DFT results

At the HSE06 level, interstitial oxygen near the 4H-SiC(11-20)/SiO$_2$ interface (0.8 Å into the amorphous SiO2 from interface 1, bonded to 2 Si at charge +1, bonded to 2 Si at charge -2) (remark: one site in one model; its rebonding leaves an atom further out short of a bond; the defect moves or rebonds away from this site; not converged with the cell's size; its depth differs with its charge; this method missed its lab check) shows a vertical transition level for charge -1 to -2 above the VBM of 4H-SiC of 2.10 eV, a lattice relaxation energy following the vertical -1 → -2 transition of 0.44 eV and a ΔQ = (Σ m$_i$ ΔR_i²)^½ between charge states -1 and -2 of 1.7 amu^½ Å.